Computed values

polar orthorhombic Hf₀.₅Zr₀.₅O₂ (space group Pca2_1) with 3.12% of the cations replaced by La and 3.12% by Ta, zero stress, single Hf₁₅Zr₁₅LaTaO₆₄ SQS, single domain, axis 1 ∥ long axis, axis 3 ∥ P (fluorite reference) / PBEsol (remark: not checked against measurements) / elastic stiffness constant C44 84 GPa / elastic stiffness constant C55 84 GPa / elastic stiffness constant C66 122 GPa
Mg-doped polar orthorhombic ZrO₂ (Pca2₁) with Mg on 3.12% of cation sites and charge-compensating vacancies on 1.56% of O sites, film orientation (111), biaxial strain +2%, alloy model: one Zr₃₁MgO₆₃ SQS, domain state: single, tensor axes: 1 = long axis, 3 = P direction from the fluorite reference / LDA (remark: not checked against measurements) / elastic stiffness constant C44 66 GPa / elastic stiffness constant C55 59 GPa / elastic stiffness constant C66 95 GPa
Ba-doped polar orthorhombic Hf₀.₅Zr₀.₅O₂ (Pca2₁) with Ba on 3.12% of cation sites and charge-compensating vacancies on 1.56% of O sites, film orientation (001), biaxial strain +3%, alloy model: one Zr₁₆Hf₁₅BaO₆₃ SQS, domain state: single, tensor axes: 1 = long axis, 3 = P direction from the fluorite reference / r²SCAN+rVV10 (remark: not checked against measurements) / elastic stiffness constant C44 76 GPa / elastic stiffness constant C55 38 GPa / elastic stiffness constant C66 79 GPa
Ca-doped polar orthorhombic Hf₀.₂₅Zr₀.₇₅O₂ (Pca2₁) with Ca on 3.12% of cation sites and charge-compensating vacancies on 1.56% of O sites, zero stress, single Zr₂₄Hf₇CaO₆₃ SQS, single domain, axis 1 ∥ long axis, axis 3 ∥ P (fluorite reference) / PBEsol (remark: not checked against measurements) / elastic stiffness constant C44 79 GPa / elastic stiffness constant C55 78 GPa / elastic stiffness constant C66 111 GPa